Simulation summary

compound	symmetry	system	theory	remark	result
tetragonal Y2ScGa9	No. 123	terbium at the yttrium position, 1 in 4	PBEsol	-	unit cell dimension a 4.149 Å; unit-cell parameter c 12.48 Å; mean dopant-site bond length (CN = 12) 2.951 Å; per-atom volume change ΔV/V0 -0.386 %
tetragonal HfTi2V2N5	No. 139	-	MACE-MPA-0 (machine-learned potential)	-	lowest zone-centre optic mode frequency (negative when imaginary) 90.14 cm^-1
monoclinic SbAsSe4	No. 8	-	r²SCAN	-	reciprocal of the direction-averaged inverse hole effective mass 0.261 m₀
BaAu2SnS4	C2221	In substituting for Sn, 1 in 4	HSE06	-	theoretical maximum gap around the Fermi energy 1.534 eV; theoretical HOMO-LUMO gap 0.000 eV
tetragonal Zr8NbMoGa6	No. 121	-	HSE06	-	theoretical band gap Eg 0.00 eV
monoclinic YWO4	No. 15	-	SG4	-	theoretical band gap Eg 0.00 eV
trigonal CoCu3Al6	No. 156	mercury at the aluminum position (site 6 of 6), 1 in 18	HSE06	-	electronic density of states near the Fermi level (within about 0.4 eV) 0.162 states/eV per atom
monoclinic Be2Ge2PAs3	No. 5	indium at the germanium position, 25% In	r²SCAN	-	unit cell dimension a 12.18 Å; unit-cell parameter b 5.368 Å; unit-cell parameter c 5.377 Å; mean dopant-site bond length (CN = 4) 2.566 Å; per-atom volume change ΔV/V0 2.926 %
rhombohedral Co3Al4	No. 166	-	r2SCAN+rVV10	-	atomic volume 12.6 Å³/atom
rhombohedral Cd4HgS4Se(11-20)	No. 160	4.2 Å film	HSE06	-	surface energy γ 0.27 J m⁻²
orthorhombic Pb5Sn3S4Se4	No. 25	-	r²SCAN	doubtful: the cell's symmetry or starting geometry may have kept it from a lower structure	unit cell dimension a 6.024 Å; unit-cell parameter b 6.037 Å; unit-cell parameter c 12.22 Å
monoclinic MnAsS4	No. 12	two-dimensional (2D) nanosheet, 1 layer	rVV10	-	electronic density of states near the Fermi level (within about 0.2 eV) 0.164 states/eV per atom; spin polarization ratio near the Fermi energy 9.69 %; maximum local spin moment 2.425 μB
tetragonal IrRh2Pt	No. 123	manganese at the rhodium position, 1 in 16	PBEsol	-	electronic density of states near the Fermi level (within about 0.4 eV) 1.171 states/eV per atom; spin polarization ratio near the Fermi energy 1.71 %; maximum local spin moment 2.911 μB
rhombohedral HfTa2VC3	No. 160	neutral carbon vacancy (next to 6 Ta), 28-atom cell, from the pure elements	MS1	doubtful: it includes the strain energy of another functional's geometry	formation enthalpy 0.07 eV
monoclinic SrRh2Bi2(0 1 0)	No. 11	7.1 Å film	r²SCAN	-	average nearest-neighbour interatomic distance 2.769 Å; film thickness (nucleus to nucleus) 5.269 Å; minimum atomic pair distance r_min 2.563 Å
tetragonal Hf2Ta3Nb2C7	No. 107	boron at the carbon position (site 6 of 7), 14.3% B	r²SCAN	-	unit cell dimension a 3.203 Å; unit-cell parameter c 31.76 Å; mean dopant-site bond length (CN = 6) 2.269 Å; per-atom volume change ΔV/V0 1.191 %
In4Ga2Se5S	P3m1	neutral In vacancy (site 2 of 4), 36-atom cell	r2SCAN+D3(BJ)-ATM	-	total spin magnetic moment of the cell 0.998 μB; maximum local spin moment 0.204 μB
TaSe2	-	neutral Se-on-Ta antisite in a sheet, 36-atom cell, Se-rich	PBEsol	-	formation enthalpy 0.80 eV
monoclinic Mn6N	No. 12	neutral hydrogen interstitial defect, 28-atom cell	vdW-DF3-opt1	-	electronic density of states near the Fermi level (within about 0.4 eV) 1.124 states/eV per atom
trigonal CsCdBiBr6(11-20)	No. 149	14.5 Å film	MS1	-	CBM depth below vacuum 3.52 eV
tetragonal LaAg2Zn2(1 0 0)	No. 139	8.5 Å film	LDA	-	work function 3.85 eV
orthorhombic Hf6FeNi	No. 69	-	PBEsol	-	atomic volume 18.1 Å³/atom
tetragonal PdZnIn4	No. 123	-	r²SCAN	-	unit cell dimension a 4.556 Å; unit-cell parameter c 6.466 Å
Hf4NbC5	I4/m	(100) surface, 10.8 Å film	PBEsol	-	electronic density of states near the Fermi level (within about 0.2 eV) 0.185 states/eV per atom